At the r2SCAN on r2SCAN+rVV10 geometries level, an O atom (in O2; bonded to O, and to N of the surface) of reacted O3 (split into O (on Si) and O2 (on N and Si)) on clean β-Si$_3$N$_4$(0001) slab (adsorbed at an areal density of 0.67/nm²) (remark: the surface is metastable, as it has a lower form; other products may be lower; less sure, as electrons probably drifted into a level that the hole pulls down) shows a Bader charge of O (with the core hole, counting its charge) of -0.16 e and an adsorbate's gain of Bader electrons with the core hole (which overstates the charge transfer) of 0.87.
At the harmonic transition-state theory on optB88-vdW//rev-vdW-DF2 level, the bond scission of adsorbed CH$_3$NH$_2$ that gives CH$_3$NH* and H* on nickel (111) (remark: the same calculation in rev-vdW-DF2 missed its lab check on barriers) shows a log10 of the forward rate constant in s⁻¹ (200 °C) of 1.0, a log10 of the forward rate constant in s⁻¹ (300 °C) of 3.1, a log10 of the forward rate constant in s⁻¹ (400 °C) of 4.6, a log10 of the backward rate constant in s⁻¹ (300 °C, per site at unit coverages) of 3.1 and a log10 of the reaction probability per collision from the gas (300 °C) of -3.8.
According to LDA, the tetragonal polymorph of HfO$_2$ (P42/nmc) with 3.12% of its cation sites taken by Al and 3.12% by Ta (zero pressure, one Hf$_{30}$AlTaO$_{64}$ SQS) (remark: the same calculation in r2SCAN+rVV10 missed its lab check; the tetragonal cell is distorted, and is tetragonal only on average) has an energy relative to the polar Pca21 phase of 50.6 meV per formula unit.
According to ωB97M-V//ωB97X-D3(BJ), the gas-phase reaction e + GeFBr$_2$ → GeFBr + Br⁺ + 2e (remark: not checked against measurements) has a thermochemical threshold energy at 0 K of 12.91 eV.
According to HSE06-D3//r2SCAN+rVV10, H$_2$S on F/H-terminated AlN(10$\bar{1}$0) (one F atop every surface Al, one H atop every surface N) (associative (non-dissociative) adsorption at 1.08 nm⁻²) (remark: not checked against measurements) has an adsorption energy (negative if bound) of -0.51 eV.
According to r2SCAN-D4//ωB97X-D3(BJ), the gas-phase DEA channel CoBr(CO) + e⁻ → CoBr⁻ + CO (remark: not checked against measurements; a ground state's spin is unsure) has a thermochemical threshold energy at 0 K of 0.67 eV.
At the harmonic transition-state theory on optB88-vdW//rev-vdW-DF2 level, the reaction NbH3Cp2* + H* → NbH3(Cp)* + CpH* on Si-terminated NbSi2(10-12) (remark: the same calculation in rev-vdW-DF2 missed its lab check on barriers; the saddle is only one stage's, and another may be higher; the barrier may be far too high, as the path may not begin at the reactant's lowest pose; DFT didn't follow the whole path) shows a log10 of the forward rate constant in s⁻¹ (200 °C, per site at unit coverages) of -2.7, a log10 of the forward rate constant in s⁻¹ (300 °C, per site at unit coverages) of -0.2 and a log10 of the forward rate constant in s⁻¹ (400 °C, per site at unit coverages) of 1.6.
According to detailed balance with unit sticking on r2SCAN+rVV10//rev-vdW-DF2, the H$_2$O adsorbate on Rh(111) (remark: the same calculation in rev-vdW-DF2 missed its lab check on binding energies; the slab's lower magnetic state isn't used) has a log10 of the desorption rate constant in s⁻¹ (200 °C) of 8.6, a log10 of the desorption rate constant in s⁻¹ (300 °C) of 9.6 and a log10 of the desorption rate constant in s⁻¹ (400 °C) of 10.3.
According to PBEsol, Mo-doped Ru(0001)/bcc Ta(110) coincidence interface (one impurity atom per 0.76 nm², near-coincidence match of 6:5 surface cells, in-plane rotation 19.5°, misfit accommodated by straining the tantalum 0.2% and -1.8%) (remark: the same calculation in r2SCAN missed its lab check; an idealized interface, with no sites tried inside the Ta; the conductor would break within itself first) has a Rice-Wang change in the work of separation per solute atom (negative if embrittling) (solute on the Ru fracture surface) of -0.23 eV.
According to r2SCAN-D4//ωB97X-D3(BJ), the gas-phase ion-pair formation e⁻ + GeCpCl3 → GeCpCl2⁺ + Cl⁻ + e⁻ (remark: not checked against measurements) has a thermochemical threshold energy at 0 K of 7.35 eV.
At the PBEsol level, an interstitial cobalt atom (Co$_{\mathrm{i}}$) in 4H-SiC in P6$_3$mc (in the lowest-energy configuration along its migration path) (remark: the supercell may bias an open shell's anisotropy; not checked against measurements) shows a lowest principal value of the elastic dipole (positive if it expands the crystal) (charge 0) of 10.6 eV, a middle principal value of the elastic dipole (positive if it expands the crystal) (charge 0) of 11.1 eV and a highest principal value of the elastic dipole (positive if it expands the crystal) (charge 0) of 12.8 eV.
According to rev-vdW-DF2//r2SCAN+rVV10, butylphosphonic acid adsorbed on disordered RuO2 layer on Ru(0001), with 3.8 OH per nm² (a model of ruthenium's native oxide) (1.57 nm² cell) (remark: not checked against measurements; a lower, reacted state exists; its electronic state is in doubt; one patch of a glass that a learned potential made) has a molecular adsorption energy (negative if bound) of -1.76 eV.